Simulation summary

RuOs4Ir4 (space group I4/mmm) | GGA-PBE | bulk modulus 364 GPa
platinum telluride (PtTe) (space group R-3m) | GGA-PBE | formation energy -0.34 eV per atom
copper zinc tin sulphide (space group Pm) | HSE | theoretical least direct gap 0.42 eV
thallium iron sulfide (TlFeS2) (space group C2/m) | r²SCAN | density 5.49 g/cm³ | energy above competing phases -47 meV/atom | cohesive energy 3.74 eV/atom; vs observed: TlFeS2 (raguinite): density = 6.4 g/cm³
copper iron chromium sulfide (CuFe2CrS5) (space group P2_1/c) | r²SCAN | density 3.79 g/cm³ | cohesive energy 4.14 eV/atom
SrMg2Pd (space group Cmcm) | r²SCAN | bulk modulus 38 GPa
LuBr2Cl (space group C2/m) | HSE06+D3 | theoretical band gap 5.13 eV
LiFe2P2 (space group P4mm) | r²SCAN | magnetic moment 0.00 μB per atom
Mo-Pt-Al compound MoPt2Al7 (space group I4/mmm) | r²SCAN | theoretical band gap 0.00 eV
cesium gallium hydride (Cs2GaH3) (space group Cmcm) | HSEsol | magnetic moment 0.00 μB per atom
ilmenite-type CuVO3 (space group R-3) | r2SCAN+rVV10 | formation energy -1.97 eV per atom
FeAl4(PO4)5 (space group P-1) | r2SCAN+rVV10 | magnetic moment 0.00 μB per atom